DFT results

Task: estimate the LAK result for Si$_{3}$P$_{4}$ (space group Pmn2$_{1}$).
Answer: energy of formation -0.13 eV/atom

Task: estimate the DFT-r2SCAN result for BaSc3Ru2Ge (space group I4/mmm).
Answer: density 6.00 g/cm³, energy above competing phases -6 meV/atom, cohesive energy 5.06 eV/atom and states at Fermi level 0.40 per eV per atom

Q: What does DFT-r2SCAN give for the Ga$_{2}$Ir$_{2}$La (101) surface (space group P4/nmm)?
A: The surface energy is 1.49 J/m2.

Task: estimate the DFT-r2SCAN result for the Al$_{2}$Co (311) surface (space group Fm$\bar{3}$m) (ISPIN = 1).
Answer: work function 4.30 eV

Q: What does DFT-r2SCAN give for ZnCuTi$_{2}$Si$_{2}$ (space group Pmn2$_{1}$)?
A: The volume is 14.0 Å³/atom.

Q: What does DFT-r2SCAN give for the Ru$_{4}$Sr$_{3}$O$_{12}$ (101) surface (space group I4/mmm)?
A: The surface energy is 1.24 J/m2.

Q: What does DFT-HSE06 give for Nb$_{3}$Bi$_{5}$O$_{16}$ (space group P2)?
A: The computed least direct gap is 2.91 eV and the computed band gap with spin-orbit coupling is 2.77 eV.

Q: What does DFT-PBEsol give for ordered Hg$_{0.8}$Cd$_{0.2}$Te (space group P2$_{1}$)?
A: The net moment is 0.00 μB/atom.

Task: estimate the DFT-r2SCAN result for Mg2AsBr (space group I-42d).
Answer: volume 28.4 Å³/atom

Task: estimate the DFT-r2SCAN result for AlIr$_{2}$Mg (space group Fm$\bar{3}$m).
Answer: net moment 0.00 μB/atom

Q: What does r²SCAN+D4 give for the (10-14) surface of GeSbI (space group R-3m) (remark: perhaps lowered by a distortion)?
A: The surface energy is 0.27 J/m2.

Task: estimate the DFT-r2SCAN result for MoCrAl3Si (space group C2).
Answer: shear modulus 69 GPa and Young's modulus 178 GPa

Q: What does r²SCAN+rVV10 give for In19As14Te7 (space group P31m)?
A: The volume is 30.6 Å³/atom.

Task: estimate the DFT-r2SCAN result for W4Pt2C3 (space group P63/mmc).
Answer: energy of formation -0.18 eV/atom

Task: estimate the DFT-r2SCAN result for GaEu$_{3}$O (space group P4/mbm).
Answer: density 7.39 g/cm³, energy above competing phases 16 meV/atom, cohesive energy 3.90 eV/atom and states at Fermi level 1.17 per eV per atom

Task: estimate the DFT-HSE06 result for YLi$_{3}$N$_{2}$ (space group P$\bar{3}$m1).
Answer: computed least direct gap 3.05 eV and computed band gap with spin-orbit coupling 2.56 eV

Q: What does r²SCAN+rVV10 give for Al$_{8}$In$_{10}$ZnSiP$_{20}$ (space group P1)?
A: The net moment is 0.00 μB/atom.

Q: What does DFT-PBEsol give for CuCoLa$_{2}$Ge$_{2}$N$_{2}$ (space group P$\bar{4}$m2)?
A: The energy of formation is -0.83 eV/atom.

Q: What does r²SCANh give for Sc$_{16}$Zn$_{7}$RaO$_{32}$ (space group Cm)?
A: The net moment is 0.00 μB/atom.

Q: What does DFT-r2SCAN give for the TiSrN$_{2}$ (001) surface (space group P4/nmm) (remark: on (001), C next to Sr, H to N and Sr)?
A: The barrier to splitting gaseous CH4 in r2SCAN is 0.64 eV, the barrier to splitting adsorbed CH4 in r2SCAN is 0.77 eV and the transition-state energy for splitting CH4 in r2SCAN is 0.64 eV.

Task: estimate the DFT-r2SCAN result for Ag$_{3}$SbS$_{3}$ (space group P2$_{1}$/c).
Answer: shear modulus 10 GPa and Young's modulus 28 GPa

Q: What does DFT-r2SCAN give for Pt$_{7}$Zr (space group Fm$\bar{3}$m)?
A: The energy of formation is -0.52 eV/atom.

Q: What does DFT-r2SCAN give for Ni$_{7}$Sr$_{14}$O$_{27}$ (space group P3)?
A: The volume is 13.1 Å³/atom.

Q: What does DFT-r2SCAN give for the SrO (10$\bar{1}$1) surface (space group P6$_{3}$/mmc) (remark: on (10−11), C next to Sr, H to O and Sr)?
A: The barrier to splitting gaseous CH4 in r2SCAN is 0.18 eV, the barrier to splitting adsorbed CH4 in r2SCAN is 0.37 eV and the transition-state energy for splitting CH4 in r2SCAN is 0.18 eV.

Q: What does an optimally tuned hybrid (PBE-based, with a spin-orbit correction) give for GaRbO$_{2}$ (space group I$\bar{4}$2d)?
A: The computed excess of the least direct gap over the band gap, by the optimally tuned hybrid is 0.04 eV.

Q: What does r²SCAN+rVV10 give for the Ga$_{2}$NiS$_{4}$ (0001) surface (space group P$\bar{3}$m1)?
A: The surface energy is 0.13 J/m2.

Task: estimate the r²SCAN+rVV10 result for Bi$_{4}$As$_{3}$Te (space group Pm).
Answer: computed band gap 0.00 eV

Q: What does DFT-HSE06 give for Cs2(NH2)I (space group Pnna)?
A: The net moment is 0.00 μB/atom.

Task: estimate the r²SCAN+rVV10 result for Ca$_{4}$CN$_{4}$ (space group Pnma).
Answer: volume 15.2 Å³/atom

Q: What does DFT (LDA) give for TiNb3Re2B4 (space group Amm2)?
A: The net moment is 0.00 μB/atom.

Q: What does the study of a defect (r²SCAN, along one configuration coordinate) give for Pb at the Bi position (PbBi) in Bi$_{3}$YO$_{6}$ (space group R$\bar{3}$)?
A: The defect's Huang-Rhys factor is 18.8 and the room-temperature width of the acceptor's emission band is 0.60 eV.

Task: estimate the r²SCAN+rVV10 result for the MgCs$_{3}$Cl$_{5}$ (110) surface (space group I4/mcm).
Answer: surface energy 0.28 J/m2